DFT results

formation of TaI<sub>4</sub> and GeH<sub>3</sub>I from TaI<sub>5</sub> and GeH<sub>3</sub> via gas-phase abstraction by ωB97X-D3(BJ) => Ta-I distance (reacting bond in the first reactant) 2.61 Å, Ta-I Mayer bond order (reacting bond in the first reactant) 1.26, Hirshfeld charge on the Ta in the first reactant 0.34 e